## pair of neutral Al and Br atoms in vacuum, lowest-lying state found, central collision (b = 0), energy in the centre-of-mass frame
scalar-relativistic r²SCAN results
remark: not checked against measurements
minimum internuclear distance at a collision energy of 1 eV: 1.672 Å
minimum internuclear distance at a collision energy of 3 eV: 1.610 Å
minimum internuclear distance at a collision energy of 10 eV: 1.466 Å
minimum internuclear distance at a collision energy of 30 eV: 1.254 Å
minimum internuclear distance at a collision energy of 100 eV: 0.955 Å
minimum internuclear distance at a collision energy of 300 eV: 0.710 Å